Computed values

Formula, Case, Theory, Remark, Log10 of the rate constant of the reaction from the adsorbed state in s⁻¹ (250 °C)
amorphous HfO2 surface with an OH density of 6.7 nm⁻², "reaction O-H* + HfCp(NMe2)3 → O-Hf(C5H5)(NMe2)2* + HNMe2 (HfCp(NMe2)3 = (cyclopentadienyl)tris(dimethylamido)hafnium) at a full inhibitor layer of 1-octanethiol (bound by OctSH + OH* → C8H17S* + H2O; 4.2 per nm²), less one molecule per cell,, 10 Pa gas pressure, 1.19 nm² cell", transition-state theory on optB88-vdW//r²SCAN+rVV10, "not checked against measurements; a surface atom is drawn up, over an unknown barrier; from a constrained structure, not a true saddle; one patch of a glass that a learned potential made; the top may be a constrained point on the way into the layer; with estimated vibrations", -12.4
amorphous SiO2 surface with an OH density of 4.1 nm⁻², "reaction O-[C3H9Si]* + GaCl3 → O-GaCl2* + [C3H9Si]Cl at a full inhibitor layer of (dimethylamino)trimethylsilane (bound by SiMe3(NMe2) + H* → SiC3H9* + C2H7N; 2.8 per nm²), less one molecule per cell,, 10 Pa gas pressure, 1.45 nm² cell", transition-state theory on ωB97M-V//r²SCAN+rVV10, not checked against measurements; one patch of a glass that a learned potential made; the slab has a lower form; with estimated vibrations, -1.7
bare (111) face of copper, "reaction [C6H5N]H* + AlEt3 → [C6H5N]AlEt2* + C2H6 (AlEt3 = triethylaluminium) at a full inhibitor layer of aniline (bound by aniline → C6H6N* + ½ H2; 5.4 per nm²), 10 Pa gas pressure, 1.48 nm² cell", transition-state theory on rev-vdW-DF2//r²SCAN+rVV10, "not checked against measurements; a lower path may exist; from a constrained structure, not a true saddle; with estimated vibrations", -38.8
bare (110) face of tungsten, "reaction [C5H14NSi]* + AlEt3 → Et* + [C5H14NSi]AlEt2* (AlEt3 = triethylaluminium) at a full inhibitor layer of (dimethylamino)trimethylsilane (bound by SiMe3(NMe2) → SiC5H14N* + ½ H2; 2.0 per nm²), 10 Pa gas pressure, 1.48 nm² cell", transition-state theory on rev-vdW-DF2//r²SCAN+rVV10, not checked against measurements; with estimated vibrations, -8.4
clean (100)-oriented TiN surface, "reaction LaCp3 → La(C5H5)2* + C5H5* (LaCp3 = tris(cyclopentadienyl)lanthanum) at a full inhibitor layer of aniline (bound by aniline → C6H6N* + ½ H2; 4.5 per nm²), less one molecule per cell,, 10 Pa gas pressure, 1.78 nm² cell", transition-state theory on rev-vdW-DF2//r²SCAN+rVV10, "not checked against measurements; from a constrained structure, not a true saddle; its electronic state is in doubt; the inhibitors move aside, over an unknown barrier; with estimated vibrations", -39.1